Computed values

1. HfAg (P2_1/m): HSE06 calculated energy band gap 0.0 eV
2. HgZn4STe4 (R3m), uniaxially strained by +0.5% along [1-100]: r2SCAN+D3(BJ) calculated energy band gap 0.2 eV
3. WMoAl2 (Cmmm): PBEsol calculated energy band gap 0.0 eV
4. Co2C (Pnnm), uniaxially strained by -2.4% along [100]: OFR2 calculated energy band gap 0.0 eV
5. Na2InAlSe4 (I-4), constrained to the Ag2InAlSe4 lattice: DD-RSH-CAM calculated energy band gap 4.1 eV
6. ZnSiN2 (R3m), at 6 GPa: HSE06 calculated energy band gap 2.2 eV
7. BaLaS2F (P4/nmm): HSE06 calculated energy band gap 1.3 eV
8. B19 MoIr (Pmma), uniaxially strained by -2% along [001]: r2SCAN calculated energy band gap 0.0 eV [experimental value: unstrained MoIr (Pmma): band gap 0 eV (a metal, no gap)]
9. PtTe5 (Cmmm), at 1.5 GPa: LDA calculated energy band gap 0.0 eV
10. Cd2MgHg2ZnS6 (Cm), -1% biaxial strain in the (001) plane: DD-RSH-CAM calculated energy band gap 2.3 eV
11. Mg3HgTe4 (P-43m), at 6 GPa: HSE06 calculated energy band gap 2.2 eV
12. Ti2WAl5 (Pmmm): HSE06 calculated energy band gap 0.0 eV
13. YLuV2Se8 (I-4): HSE06 calculated energy band gap 0.9 eV
14. SrCuAgGeS3Se (P1): HSE06 (remark: doubtful: this method may have relaxed the cell to another structure than the given one) calculated energy band gap 1.8 eV
15. wurtzite-stannite MgCu2SiS4, biaxially strained by -2.4% in the (010) plane: HSE06 calculated energy band gap 3.2 eV [experimental value: unstrained MgCu2SiS4 (orthorhombic, Pmn21): band gap 3.2 eV]
16. Zn3CoN (P4/mmm), uniaxially strained by -2% along [001]: PBEsol+DMFT calculated energy band gap 0.0 eV
17. Al3PAs2 (I-4m2), (110) in-plane biaxial strain of +1.6%, no out-of-plane cell relaxation: HSE06 calculated energy band gap 2.1 eV
18. tetragonal Fe2B, at 4 GPa: LDA calculated energy band gap 0.0 eV [experimental value: Fe2B (I4/mcm) at ambient pressure: band gap 0 eV (a metal, no gap)]
19. La4Pt2CuAg5 (Fmm2): WC calculated energy band gap 0.0 eV
20. Ti2Pd2Zn2InAl (P-4m2): r2SCAN calculated energy band gap 0.0 eV
21. ZrMoS4 (Pm), biaxially strained by -1.5% in the (001) plane: TASK calculated energy band gap 0.0 eV
22. Sc2NiBi (Amm2): r2SCAN+rVV10 calculated energy band gap 0.0 eV
23. SrZnSi2N4 (I-4): evGW@r2SCAN calculated energy band gap 3.6 eV
24. CdZn7Se2Te6 (Pmm2), biaxially strained by -0.8% in the (010) plane: HSEsol calculated energy band gap 1.8 eV
25. Li3Ta2BiO9 (P-3m1): HSE06 calculated energy band gap 3.6 eV
26. CsS (P-6m2): EV93 calculated energy band gap 1.9 eV
27. Mg4IrCu (I422): LDA+SOC calculated energy band gap 0.0 eV
28. In3AlN3As (Cm): HSE06 calculated energy band gap 0.0 eV
29. AgCd2InS4 (I-42m): r2SCAN calculated energy band gap 1.1 eV
30. Ga2PN (Pmc2_1): evGW0@r2SCAN calculated energy band gap 1.2 eV
31. 2H-CuAlO2 (P63/mmc), +2% biaxial strain in the (11-20) plane: TASK calculated energy band gap 2.4 eV
32. ZrSn2S2Se4 (P3m1), uniaxially strained by -2.4% along [0001]: rVV10 calculated energy band gap 0.4 eV